At the harmonic transition-state theory on RPBE//rev-vdW-DF2 level, the reaction Ru(cymene)(chd)* + O* → Ru(chd)* + cyclo[C(CH(CH3)2)CHCHC(CH3)(O)CHCH]* on Ru(10-11) (chd: 1,3-cyclohexadiene, cymene: p-cymene) (remark: the path may rise further; only an estimate, as no saddle converged) shows a log10 of the forward rate constant in s⁻¹ (200 °C, per site at unit coverages) of -0.8, a log10 of the forward rate constant in s⁻¹ (300 °C, per site at unit coverages) of 1.6 and a log10 of the forward rate constant in s⁻¹ (400 °C, per site at unit coverages) of 3.3.
According to harmonic transition-state theory on RPBE//rev-vdW-DF2, the reaction Mo(PhEt)2* → Mo(cyclo[C(CHCH3)CHCHCHCHCH])(PhEt)* + H* on Mo(321) (PhEt: ethylbenzene) (remark: an adsorbate's ring lies on the surface, and has nearly left its metal) has a log10 of the forward rate constant in s⁻¹ (200 °C) of 5.7, a log10 of the forward rate constant in s⁻¹ (300 °C) of 6.8 and a log10 of the forward rate constant in s⁻¹ (400 °C) of 7.7.
At the harmonic transition-state theory on rev-vdW-DF2 level, the reaction CH3CH(CH3)OH* → CH3C(CH3)OH* + H* on Ir(111) precovered with 2.5 Me-amd per nm² (1.61 nm² cell, Me-amd: N,N'-dimethylacetamidinate) (remark: this method missed its lab check on clean surfaces' barriers; may be too fast, as any rise to the separated fragments isn't counted) shows a log10 of the forward rate constant in s⁻¹ (200 °C) of 2.9, a log10 of the forward rate constant in s⁻¹ (300 °C) of 4.5 and a log10 of the forward rate constant in s⁻¹ (400 °C) of 5.6.
At the harmonic transition-state theory on RPBE//rev-vdW-DF2 level, the splitting of SiClCH2CHCH2* into CH2CHCH2* and SiCl* on the (010) face of NiSi terminated by nickel and silicon (b the shortest axis, c the longest) shows a log10 of the forward rate constant in s⁻¹ (200 °C) of 3.3, a log10 of the forward rate constant in s⁻¹ (300 °C) of 5.0, a log10 of the forward rate constant in s⁻¹ (400 °C) of 6.3 and a log10 of the backward rate constant in s⁻¹ (300 °C, per site at unit coverages) of 3.6.